Simulation summary

α-PbO, [110] axis strained uniaxially by -2%
functional: DFT (LDA)
calculated bandgap energy: 1.12 eV
lab value: unstrained PbO (α, P4/nmm): band gap 1.96 eV (direct)